MgZr3N (Pmmm) (-1.2% biaxial strain in the (100) plane) was studied in PET-OMAD-S (machine-learned potential), where its E_strained − E_unstrained equals 3.414 meV atom⁻¹ and its average in-plane stress (tensile positive) equals -2.485 GPa.
CsBrF₂ (R3̄m) (-0.75% biaxial strain in the (0001) plane) was studied in r²SCAN, where its E_strained − E_unstrained equals 0.255 meV atom⁻¹ and its average in-plane stress (tensile positive) equals -0.234 GPa.
Within PBEsol, 2H-CuYO₂ (-1.6% biaxial strain in the (10-10) plane) is found to have an E_strained − E_unstrained of 6.742 meV atom⁻¹ and an average in-plane stress (tensile positive) of -4.383 GPa.
In₂RuFeSc₂ (Amm2) (+1.2% uniaxial strain along [100]) was studied in LDA, where its E_strained − E_unstrained equals 1.298 meV atom⁻¹ and its applied uniaxial stress (σ > 0 for tension) equals 2.002 GPa.
half-Heusler IrTiAs (-1% biaxial strain in the (001) plane) was studied in PBEsol, where its E_strained − E_unstrained equals 2.319 meV atom⁻¹ and its average in-plane stress (tensile positive) equals -2.154 GPa.
Within PBEsol, CsCl₂ (I4/mmm) (-1.5% uniaxial strain along [100]) is found to have an E_strained − E_unstrained of 0.316 meV atom⁻¹ and an applied uniaxial stress (σ > 0 for tension) of -0.179 GPa.
Within MS0, CuLuO₂ (R3̄m) (-1% biaxial strain in the (10-10) plane) is found to have an E_strained − E_unstrained of 3.472 meV atom⁻¹ and an average in-plane stress (tensile positive) of -3.115 GPa.
Within PET-MAD-S 1.6+D3(BJ) (machine-learned potential), TeAsCl (P63mc) (+2.4% uniaxial strain along [1-100], other dimensions held) is found to have an E_strained − E_unstrained of 3.027 meV atom⁻¹ and an applied uniaxial stress (σ > 0 for tension) of 1.504 GPa.